Calculations on TiP₂S₆ (No. 43) (temperature: 300) with r2SCAN+rVV10 yield a four-phonon scattering fraction for heat-carrying modes at 300 K from the Boltzmann transport equation with r2SCAN of 14 % and a phonon mean free path at 50% cumulative lattice thermal conductivity at 300 K (BTE, r2SCAN) of 32.6 nm.
With r2SCAN, we obtain for Y2ZnN2S (R-3m) (temperature: 300) a four-phonon scattering fraction for heat-carrying modes at 300 K from the Boltzmann transport equation with r2SCAN of 5 % and a phonon mean free path at 50% cumulative lattice thermal conductivity at 300 K (BTE, r2SCAN) of 74.2 nm.
Calculations on pyrite-type magnesium fluoride (temperature: 300) with r2SCAN yield a four-phonon scattering fraction for heat-carrying modes at 300 K from the Boltzmann transport equation with r2SCAN of 6 % and a phonon mean free path at 50% cumulative lattice thermal conductivity at 300 K (BTE, r2SCAN) of 8.8 nm.
Calculations on NbSCl (No. 186) (temperature: 300) with r2SCAN+rVV10 yield a four-phonon scattering fraction for heat-carrying modes at 300 K from the Boltzmann transport equation with r2SCAN of 3 % and a phonon mean free path at 50% cumulative lattice thermal conductivity at 300 K (BTE, r2SCAN) of 99.4 nm.
Calculations on Cs₂NaPO₄ (No. 11) (temperature: 300) with r2SCAN yield a four-phonon scattering fraction for heat-carrying modes at 300 K from the Boltzmann transport equation with r2SCAN of 18 % and a phonon mean free path at 50% cumulative lattice thermal conductivity at 300 K (BTE, r2SCAN) of 14.1 nm.
With r2SCAN, we obtain for strontium metaborate (No. 15) (temperature: 300) a four-phonon scattering fraction for heat-carrying modes at 300 K from the Boltzmann transport equation with r2SCAN of 28 % and a phonon mean free path at 50% cumulative lattice thermal conductivity at 300 K (BTE, r2SCAN) of 6.7 nm.
Calculations on BaMg2Sb2 (P-3m1) with r2SCAN+rVV10 yield a four-phonon scattering fraction for heat-carrying modes at 300 K from the Boltzmann transport equation with r2SCAN of 12 % and a κL along the highest-κ direction at 300 K (r2SCAN, BTE) of 7.68 W/(m·K).
With r2SCAN, we obtain for TiRuTe (F-43m) (temperature: 300) a four-phonon scattering fraction for heat-carrying modes at 300 K from the Boltzmann transport equation with r2SCAN of 3 % and a phonon mean free path at 50% cumulative lattice thermal conductivity at 300 K (BTE, r2SCAN) of 75.0 nm.